r²SCAN with half a core hole gives an O atom (neighbours Zn at 2.01 Å (which has 4 O), Zn at 2.10 Å (4 O), In at 2.13 Å (4 O), In at 2.28 Å (6 O); 2.85 Å from the defect) at an O vacancy (charge 0; the missing O was bonded to 1 In, 1 Ga and 2 Zn; nearest metals Ga at 1.6 Å, Zn at 1.8 Å, In at 2.2 Å, Zn at 2.6 Å and Ga at 3.5 Å) in low-density a-InGaZnO$_4$ model with ρ = 5.53 g·cm⁻³ (1 eV broadening, energy scale calibrated to ZnO's measured peak) (remark: not checked against measurements; a learned potential made the glass) a σ$_{peak}$ (O K-edge absorption, 1st of 3 peaks) of 1.06 Mb, a peak absorption cross section at the oxygen K edge (2nd peak out of 3) of 1.00 Mb and an O K-edge absorption cross section at the 3rd of 3 peaks of 0.53 Mb.